Simulation summary

HO4PbV [Pc] by r²SCAN+rVV10 => magnetization M 0.0 μB/atom
AgGaLaO6Ta [P2_1], Ga-site Zn by r²SCAN, against HSE06's band edges => acceptor transition level of the dopant relative to the valence-band maximum 0.95 eV, min(ET − EV, EC − ET) for the deepest defect level 0.95 eV
Ni2FeS3 [Imm2] by r2SCAN meta-GGA => mean atomic volume 17 Å³/atom
titanium pyroarsenate (TiAs2O7) [C2/c] by HSE06 hybrid DFT => calculated electronic band gap 4.6 eV
CuGa2In4Rh5 [Pmmn] by HSE06 hybrid DFT => calculated electronic band gap 0.0 eV
SeSiSr4Te [I2_12_12_1] by evGW0 => calculated electronic band gap 1.7 eV
C18Ga3Li8 [P3m1] by r²SCAN+rVV10 => ρ 2.68 g/cm³, energy above the convex hull of competing phases 24 meV atom⁻¹, cohesion energy 5.64 eV per atom, total density of states (TDOS) at EF 0.17 per eV per atom
As4NiSn3(112) surface [I-42m] by r2SCAN meta-GGA => r2SCAN molecular adsorption energy of H2 -0.13 eV
AlNbNi6(112) surface [P4/mmm], spin-unpolarized by r2SCAN meta-GGA => surface energy σ 2.3 J/m^2
AuPt2Sb2Te4 [P-3m1] by r²SCAN+rVV10 => ΔEf -0.3 eV per atom
CsCuSe3Zr(001) surface [Cmcm] by r2SCAN meta-GGA => surface energy σ 0.4 J/m^2
ThSiSeS3 [C2] by r2SCAN meta-GGA => magnetization M 0.0 μB/atom
YNiGe2 [Cmcm] by r2SCAN meta-GGA => bulk modulus B 110 GPa
antimony selenide bromide (SbSeBr) [P321] by r²SCAN+D4 => ΔEf -0.4 eV per atom
HgMoTe2 [P-6m2] by r²SCAN+rVV10 => magnetization M 0.0 μB/atom
CuLuO6Y2 [Cmme] by r2SCAN meta-GGA => shear modulus 56 GPa, Young's modulus (Y) 149 GPa
Ga2N2Zr3 [P-3m1] by r2SCAN meta-GGA => ρ 6.68 g/cm³, cohesion energy 5.85 eV per atom, total density of states (TDOS) at EF 0.457 per eV per atom
C3Nb3Sc [Pm-3m] by r2SCAN meta-GGA => ΔEf -0.5 eV per atom
Al12Hf35N25 [Amm2] by r2SCAN meta-GGA => ΔEf -1.4 eV per atom
Sr12Ag4Te15 [C2/m] by r2SCAN meta-GGA => bulk modulus B 32 GPa
Al8BaCsLaMg8N16Sr [I-4] by HSE06 hybrid DFT => calculated electronic band gap 3.4 eV
ScTaGe4 [Amm2] by r2SCAN meta-GGA => shear modulus 73 GPa, Young's modulus (Y) 181 GPa
Ca3MgSe4 [Cmmm] by r²SCAN+rVV10 => ΔEf -2.1 eV per atom
Ce2Hf5N9 [C2/m] by r2SCAN meta-GGA => ΔEf -1.9 eV per atom